Calculated properties

compound  symmetry  method  maximum thickness-shear electromechanical coupling coefficient k² [%]  highest e_31,f under substrate clamping [C/m2]  largest piezoelectric energy harvesting (PEH) figure of merit [GPa]
Ag2BaGeS2Se2  C2  r²SCAN+rVV10 and r²SCAN  0.7  0.24  0.49